Simulation summary

r²SCAN predicts that Ge substituting for In (next to 2 Ir) in BaIrIn4 (Pmma) (1 in 16) has an energy of substitution of 0.05 eV.
PET-OMat-S (machine-learned potential) predicts that tetragonal AuAg<sub>2</sub>In (I4/mmm) has a heat of formation of -0.12 eV per atom.
LDA predicts that a slab cut parallel to the (100) plane of ScHfSn (~8 Å thick ({110} of the parent tetragonal lattice), outermost Sc replaced by Zr) has a density of states N(E) averaged over approximately E<sub>F</sub> ± 0.2 eV of 1.142 states/eV per atom.
r²SCAN predicts that neutral molybdenum on the hafnium site in rhombohedral Hf<sub>2</sub>MoFe<sub>3</sub> (R-3m) (24-atom host supercell) (remark: not the ground state) has a density of states N(E) averaged over approximately E<sub>F</sub> ± 0.4 eV of 0.750 states/eV per atom, a spin polarization P close to the Fermi level of 20.65 %, a cell spin magnetic moment of 22.9 μB and a largest local spin magnetic moment μ<sub>spin</sub> of 2.483 μB.
GGA-PBEsol gives RbO2F2 (C2/m) a lowest Γ-point phonon frequency excluding acoustic modes (imaginary reported as negative) of -36.55 cm⁻¹.
r²SCAN gives Hf substituting for Pd in B2 PdAl (Pm-3m) (12.5% Hf) a length of lattice vector a of 3.094 angstrom and a lattice volume change on a per-atom basis of 4.291 %.
HSE predicts that the cubic WMn<sub>2</sub>Si (110) surface (Fm-3m) (8.1 Å thin film) has a total magnetic moment per atom of 0.55 Bohr magnetons per atom.
r²SCAN predicts that the trigonal La<sub>2</sub>PdAl<sub>6</sub> (10-10) surface (P-3m1) (21.0 Å thin film) has a mean nearest-neighbor separation of 2.712 angstrom, a height difference between the highest and lowest nuclei in the film of 19.35 angstrom and a minimum nearest-neighbour distance of 2.523 angstrom.
DSH predicts that Sc substituting for Zn (site 2 of 2) in 4H-ZnS (P63mc) (1 in 16) (remark: doubtful) has a cell spin magnetic moment of 0.500 μB and a largest local spin magnetic moment μ<sub>spin</sub> of 0.238 μB.
optB88-vdW predicts that the (110) surface plane of baddeleyite (ZrO<sub>2</sub>) (7.3 Å thin film) has an ionization potential (IP) of 6.35 eV.
r²SCAN predicts that tetragonal Ca<sub>4</sub>Mg<sub>3</sub> (I4/mmm) has a density of states N(E) averaged over approximately E<sub>F</sub> ± 0.4 eV of 0.750 states/eV per atom.
PET-OMAD-S (machine-learned potential) predicts that monoclinic MgZn<sub>3</sub>SSe<sub>3</sub> (Cm) has a V/N of 22.5 Å³ per atom.
r²SCAN predicts that phosphorus-site germanium (next to 4 Ga) in orthorhombic InGa<sub>3</sub>P<sub>4</sub> (Amm2) (1 of 16 replaced) has a length of lattice vector a of 3.945 angstrom, a unit cell dimension b of 7.847 angstrom, a c-axis length of 11.24 angstrom, an average of the 4 shortest interatomic distances from the doping site of 2.459 angstrom and a lattice volume change on a per-atom basis of 0.737 %.
r²SCAN gives the (010) surface of SnGe5 (P21/m) (8.2 Å film, hydrogen-capped) a surface energy γ relative to the bulk crystal and gas-phase H<sub>2</sub> of 0.324 J m⁻².
LDA gives the (11-20) surface of Sc2SbSe (P-6m2) (9.8 Å film) a density of states N(E) averaged over approximately E<sub>F</sub> ± 0.2 eV of 0.534 states/eV per atom.
r²SCAN gives triclinic V<sub>4</sub>O<sub>2</sub>HF<sub>7</sub> (P1) a volumetric mass density of 3.816 g/cc, a mean nearest-neighbor separation of 1.881 angstrom, a length of lattice vector a of 4.804 angstrom, a unit cell dimension b of 5.461 angstrom, a c-axis length of 6.755 angstrom and a mean F–neighbor distance (2 nearest neighbors) of 2.013 angstrom.